Computed values

formula  symmetry  system  functional  remark  result
the gas-phase oxidative addition Rh(C2H4)Cp + PH3 → RhH(C2H4)(PH2)Cp  -  -  r2SCAN-D4//ωB97X-D3(BJ)  the same calculation in ωB97M-V missed its lab check on transition metals' reaction enthalpies  molar reaction enthalpy ΔrH at T = 298 K -151.0 kJ/mol
gaseous PF2Br  -  name: bromodifluorophosphine  G0W0@ωB97X-D3(BJ)//ωB97X-D3(BJ)  -  binding energy of occupied level 1 counted down from the HOMO, degenerate levels counted once 11.0 eV; binding energy of occupied level 2 counted down from the HOMO, degenerate levels counted once 11.6 eV; binding energy of occupied level 3 counted down from the HOMO, degenerate levels counted once 11.8 eV; binding energy of occupied level 4 counted down from the HOMO, degenerate levels counted once 15.1 eV; binding energy of occupied level 5 counted down from the HOMO, degenerate levels counted once 16.1 eV; binding energy of occupied level 6 counted down from the HOMO, degenerate levels counted once 16.7 eV
gaseous CoF(CO)  -  name: carbonylfluorocobalt  binary-encounter-Bethe (BEB) theory on G0W0 levels//ωB97X-D3(BJ)  not checked against measurements  σ_max (total electron-impact ionization) 8.20 Å²; electron energy at the peak of the ionisation cross section 110 eV
homogeneous gas reaction in which TaH2Br3 and AlH3 swap ligands to yield TaH3Br2 and AlH2Br  -  -  transition-state theory with Eckart tunneling on ωB97M-V//ωB97X-D3(BJ)  not checked against measurements; in ωB97M-V at 300 °C it's limited by collisions, so only an upper bound; overstated, as the saddle lies below the reactants; the pair may be trapped as a complex  common logarithm of the limiting high-pressure reaction probability per collision at 100 °C 0.0; common logarithm of the limiting high-pressure reaction probability per collision at 200 °C 0.0; common logarithm of the limiting high-pressure reaction probability per collision at 300 °C 0.0; common logarithm of the limiting high-pressure reaction probability per collision at 400 °C 0.0
In-Ga-Zn oxide (amorphous, 3:2:1 metal atomic ratio)  -  O atom (neighbours Ga at 1.91 Å (which has 4 O), Ga at 2.02 Å (6 O), In at 2.16 Å (4 O), In at 2.29 Å (6 O); 2.45 Å from the defect) at interstitial H (charge -1; as H on metal; nearest metals Ga at 1.7 Å, In at 2.1 Å, In at 2.1 Å, In at 2.9 Å and Ga at 3.2 Å)  LAK ΔSCF on r2SCAN geometries  not checked against measurements; a learned potential made the glass; usually not the lowest form at this charge; without the cell's charged background, about 0.2 eV higher per unit of positive charge  EB(O 1s) − ⟨EB(O 1s, defect-free film)⟩ 0.12 eV
amorphous Ga-Zn oxide (Ga:Zn = 1:5)  -  O atom (bonded to 1 Ga and 3 Zn at 1.89 to 2.11 Å), defect-free, quenched sample 3  HSE06 on r2SCAN geometries  such values missed their lab check; a learned potential made the glass  nuclear quadrupole coupling constant C_Q of ¹⁷O -2.93 MHz
HfZrO4  Pc  Mn on Hf's site, polar orthorhombic phase, Hf and Zr in alternate (001) planes, charge -1, spin 2, about C1 symmetry, nucleus: Mn with 6 O at 1.93 to 2.44 Å, part of the defect and with the most spin  DD-PBE0 on HSE06 geometries  transition-metal guests' couplings missed their lab check; the orbital term is left out, and may be large  isotropic hyperfine constant a of ⁵⁵Mn -108 MHz; axial hyperfine constant b(⁵⁵Mn) (A∥ = A_iso + 2b) 30.0 MHz
wurtzite BeO  P63mc  oxygen vacancy neighboring interstitial hydrogen, defect charge -1, Cs point symmetry  r²SCAN  -  mean H–Be distance (defect H to 2 Be neighbours) 1.364 Å; total spin magnetic moment 0 μB
alpha-quartz GeO2  P3121  substitutional yttrium on the germanium site neighboring substitutional yttrium on the germanium site, global-minimum configuration found for each charge state  HSE06  depends on the cell's size; not checked against measurements  ΔEf (q = 0) at a hydrostatic volume change ΔV/V0 = -1.5% 80 meV; ΔEf (q = 0) at a hydrostatic volume change ΔV/V0 = +1.5% -81 meV; formation energy at -2% (001) biaxial strain relative to the unstrained crystal, q = 0 126 meV; formation energy at +2% (001) biaxial strain relative to the unstrained crystal, q = 0 -155 meV; strain-induced shift in formation energy for the lowest-energy defect orientation, uniaxial stress along [100], -1% strain, q = 0 -27 meV; strain-induced shift in formation energy for the lowest-energy defect orientation, uniaxial stress along [100], +1% strain, q = 0 -54 meV
fluorinated monoclinic HfO2(-111), with 18.3 F per nm²  -  B atom (bonded to 3 F, and to F of the surface) of intact adsorbed BF3, coverage 0.76 per nm²  HSE06 ΔSCF on r2SCAN+rVV10 geometries  its lab check passed, but had no case like this; the surface is metastable, as it has a lower form; a bond of the surface opens  EB(B 1s) (adsorbate-free surface E_vac = 0, calibrated to one experimental line) 201.54 eV
orthorhombic platinum silicide (PtSi)  Pnma  MnP-type cell with c > a > b, [010] shear loading on (101), otherwise stress-free  RPBE  in r2SCAN the structure is unstable, or nearly so, even before it's strained  shear stress based on instantaneous area at a shear strain γ of 1.4% 0.82 GPa; shear stress based on instantaneous area at a shear strain γ of 3.5% 2.00 GPa; shear stress based on instantaneous area at a shear strain γ of 7% 3.70 GPa; shear stress based on instantaneous area at a shear strain γ of 10.5% 4.92 GPa; shear stress based on instantaneous area at a shear strain γ of 14% 5.51 GPa; shear stress based on instantaneous area at a shear strain γ of 15.8% 5.61 GPa
cubic Y2O3  -  substitutional antimony on the yttrium site, 6-coordinate Y site, mean Y–O bond length 2.28 Å, spin-only moments 1 μB (charge +1) and 0 μB (charge 0)  DD-r2SCAN + one-dimensional multiphonon theory with HSE06 coupling  one charge is never the lowest (negative U); other routes probably dominate; such values missed their lab check badly, and real capture can be far faster  direct non-radiative multiphonon capture cross-section for electrons at room temperature, defect initially in charge state +1 5e-20 cm²
α-quartz SiO2  -  substitutional carbon on the silicon site neighboring interstitial lithium, spin-1/2 center with charge 0 and roughly C1 symmetry  HSE06  -  total carbon spin population 0.67 electrons; total lithium spin population 0.01 electrons; total oxygen spin population 0.29 electrons; total silicon spin population 0.02 electrons
In-Ga-Zn oxide (amorphous, 1:1:4 metal atomic ratio)  -  O atom (bonded to 1 In and 3 Zn; 3.97 Å from the defect) at interstitial H (charge -1; as a hydroxyl; nearest metals Zn at 2.5 Å, Zn at 2.5 Å, Zn at 2.5 Å, Zn at 2.8 Å and Ga at 3.2 Å)  r²SCAN  not checked against measurements; a learned potential made the glass; it may ionize in a larger cell; metals trap two of the electrons, and in HSE06 such forms are almost never as stable as charge +1; without the cell's charged background, about 0.2 eV higher per unit of positive charge; with the core hole its sign may differ  ΔEB(O 1s, initial state) with respect to the pristine-film O average 0.37 eV; initial-state contribution to the O 1s binding energy shift, referenced to the same atom with no defect present 0.32 eV
cubic barium zirconium oxide (BaZrO3)  Pm-3m  cubic perovskite structure, stretched along [111] with the remaining stresses relaxed to zero  GGA-PBEsol  past the first instability in r2SCAN  true stress at 7.5% elongation 14.7 GPa; true stress at 10% elongation 18.9 GPa; true stress at 12.5% elongation 22.9 GPa; true stress at 15% elongation 26.5 GPa; true stress at 17.5% elongation 30.0 GPa; true stress at 20% elongation 33.2 GPa
corundum (Al2O3)  -  substitutional fluorine on the oxygen site neighboring substitutional zirconium on the aluminum site, charge -1, spin 1/2, about C1 symmetry, nucleus: Zr with 5 O at 2.06 to 2.37 Å and 1 F at 2.11 Å, part of the defect and with the most spin  HSE06  hardly checked against measurements for such a metal; much of the isotropic part may be the PAW potential's error; the isotropic part is numerically unsure by about 3 MHz; the orbital term is left out, and may be large; the isotropic part lacks core polarization  ⁹¹Zr isotropic hyperfine coupling constant 38.6 MHz